DFT results

[PET-OMAD-S (machine-learned potential)] Ti4InC2As (No. 187): lowest optical phonon frequency at Γ (imaginary shown as negative) = 75.89 cm^-1
[PBEsol] TiZnIn2 (No. 123), lattice fixed to that of ScZnIn2 (remark: doubtful: differences from other cells or methods may come from unequal k-meshes, smearings or other settings): lowest optical phonon frequency at Γ (imaginary shown as negative) = 81.11 cm^-1